Computed values

Compound, Case, Functional, Remark, Atomic spin population (Voronoi partitioning) [electrons]
silicon, "Se_Si–Va_Si, charge 0, spin 1, about C3v symmetry, nucleus: Si with 4 Si at 2.36 to 2.37 Å, 3.99 Å from the atom with the most spin, mean of 6 alike", r²SCAN on HSE06 geometries, the ground state is unsure, 0.032